DFT results

When CaSm₃C (#221) is calculated with r2SCAN (remark: 4f moments left out), the net magnetic moment μ is 0.2 μB/atom.
We ran r2SCAN on CoRhSi₂ (#4) and found that its net magnetic moment μ is 0.0 μB/atom.
When Fe₄CoRhIr₂ (#166) is calculated with r2SCAN, the net magnetic moment μ is 2.2 μB/atom.
We ran r2SCAN+U on LiAgCr₂O₄ (#164) and found that its net magnetic moment μ is 0.0 μB/atom.
When Sr₂ScTaN₄ (#10) is calculated with HSE06, the net magnetic moment μ is 0.0 μB/atom.
When CsClO₄ (#141) is calculated with PBE0, the net magnetic moment μ is 0.0 μB/atom.
When CoBO3 (P21/c) is calculated with r2SCAN, the net magnetic moment μ is 0.0 μB/atom.
When NaCa₂Co₃O₉ (#165) is calculated with r2SCAN (remark: the magnetic order is undecided), the net magnetic moment μ is 0.5 μB/atom.
We ran r2SCAN+rVV10 on Mg₃Sb₂ (#137) and found that its net magnetic moment μ is 0.0 μB/atom.
We ran r2SCAN+rVV10 on CoNiPt2 (P4/mmm) and found that its net magnetic moment μ is 1.0 μB/atom.
When berlinite AlPO₄ is calculated with PBE, the net magnetic moment μ is 0.0 μB/atom.
We ran r2SCAN+rVV10 on Mg₃PCl₃ (#221) and found that its net magnetic moment μ is 0.0 μB/atom.
When ordered Zr₀.₅Ti₀.₅B₂ (#71) is calculated with r2SCAN, the net magnetic moment μ is 0.0 μB/atom.
We ran r2SCAN+D4 on ThP2Se6 (P42/m) and found that its net magnetic moment μ is 0.0 μB/atom.
When Rb₂TlInCl₆ (#225) is calculated with r2SCAN+rVV10, the net magnetic moment μ is 0.0 μB/atom.
When Cs₂CuFeCl₆ (#139) is calculated with r2SCAN+U+rVV10, the net magnetic moment μ is 0.0 μB/atom.
We ran r2SCAN+rVV10 on ordered TlBr₀.₅Cl₀.₅ (#31) and found that its net magnetic moment μ is 0.0 μB/atom.
When Sr₂AlSbO₆ (#186) is calculated with r2SCAN, the net magnetic moment μ is 0.0 μB/atom.
When Fe₃Ge₂As (#191) is calculated with r2SCAN, the net magnetic moment μ is 0.0 μB/atom.
When MgPtSi (Imm2) is calculated with r2SCAN, the net magnetic moment μ is 0.0 μB/atom.
We ran r2SCAN+U on LiVTcO₄ (#8) and found that its net magnetic moment μ is 0.0 μB/atom.
When V₂CrRuP₄ (#64) is calculated with r2SCAN, the net magnetic moment μ is 0.1 μB/atom.
When Cr₂SnO₈ (#12) is calculated with r2SCAN+U, the net magnetic moment μ is 0.0 μB/atom.
When K2BeZnAs2 (Pmmn) is calculated with r2SCAN+rVV10, the net magnetic moment μ is 0.0 μB/atom.